Calculations on β-CuCl (11-20) (d_slab = 5.6 Å) with HSE06 yield a calculated smallest direct gap of 3.767 eV. When bulk CuCl (F-43m) is measured, the band gap is 3.4 eV (direct).
Calculations on Li2TaSbO6 (space group R-3, #148) with PBE yield a calculated smallest direct gap of 3.269 eV.